Simulation summary

[PBEsol0] InAlSbAs [No. 156]: calculated lowest direct bandgap = 1.048 eV
[PBE0@PBE] CdZn2Se3 [Imm2], (010) surface, 18.7 Å film: calculated lowest direct bandgap = 2.693 eV
[HSE06 hybrid DFT] GeSb2Se4 [No. 160], two-dimensional (2D) nanosheet, number of layers: 1: calculated lowest direct bandgap = 0.638 eV
[HSE06 hybrid DFT] rutile titania(110) [No. 136], thickness t = 12.9 Å: calculated lowest direct bandgap = 3.717 eV; vs experimental value: bulk TiO2 (rutile, P42/mnm): smallest direct gap 3.2 eV
[HSE06@PBE] HfSnO4(110) [No. 109], thickness t = 4.8 Å: calculated lowest direct bandgap = 4.052 eV
[DFT (PBEsol)] diamond cubic silicon(110), 5.8 Å film with H-terminated surfaces: calculated lowest direct bandgap = 1.388 eV; vs experimental value: bulk Si (Fd-3m): smallest direct gap 3.4 eV (298 K, at Γ)
[HSE06@PBE] Cs2Se [Pnma]: calculated lowest direct bandgap = 2.760 eV
[HSE06@PBE] ZrS2 [P21/c], (001) surface, 12.4 Å film: calculated lowest direct bandgap = 2.183 eV